[WC] trigonal TaWC (#164): formation energy = -0.4 eV per atom
[HSE06+D3(BJ)] monoclinic BiInS3 (#8): volume = 23 Å³ per atom
[N12-SX] rhombohedral Bi2S2Se (#166), 2D form, 2 layers: calculated band gap = 1.7 eV
[DFT (PBEsol)] Ir2Si (Pnma): volume = 13 Å³ per atom
[r2SCAN meta-GGA] tetragonal NiPtAl4 (#123): lattice constant a = 4.060 Å, lattice constant c = 5.831 Å, density = 6.249 g/cm³, mean distance to the nearest neighbour = 2.467 Å, mean distance from Al to its 10 nearest neighbours = 2.731 Å
[HSE12] tetragonal K2UO4 (#139): calculated smallest direct gap = 4.782 eV
[r²SCAN+rVV10] monoclinic CaSnP2O8 (#12): calculated widest gap near the Fermi level = 4.400 eV, calculated gap between filled and empty levels = 4.400 eV
[rVV10] rhombohedral Zr2PS2 (#166), Cl-for-S substitution, 1 in 14: substitution energy = -0.4 eV
[HSE12s] monoclinic HfZr2S2TeSe3 (#8) (remark: doubtful: it includes the strain energy of another functional's geometry): energy of mixing from HfZr2S2Se4 and HfZr2S2Te4 in the Cm structure = 2.807 meV/atom
[v2-sregTM] tetragonal CaMgPt2Al (#119), (100) face, 12.3 Å film: work function = 3.7 eV
[PET-OMat-S (machine-learned potential)] tetragonal SrAgIn2Sn (#107): bulk modulus = 40 GPa
[HSE06 hybrid DFT] monoclinic CsPdBr3 (#12): shortest distance between two atoms = 2.419 Å
[r2SCAN meta-GGA] tetragonal Ti2Ag (#139): density of states within about 0.4 eV of the Fermi level = 0.727 states/eV per atom
[r2SCAN meta-GGA] cubic Y2V2O7 (#227), Ta-for-vanadium substitution, 1 in 8: lattice constant a = 10.05 Å, mean distance from the doped site to its 6 nearest neighbours = 1.977 Å, change in volume per atom = 1.663 %
[r2SCAN meta-GGA] triclinic ordered Sn0.25Ge0.5Si0.25Te0.5S1.5 (#1) (remark: doubtful): hole mass (harmonic mean over directions) = 1.456 m_e
[PET-MAD-S 1.6 (machine-learned potential)] tetragonal La5Ag (#123), Cu-for-Ag substitution, 1 in 4 (remark: doubtful: it relaxed to a cell whose proportions differ from the given one's by over 8%): substitution energy = 0.3 eV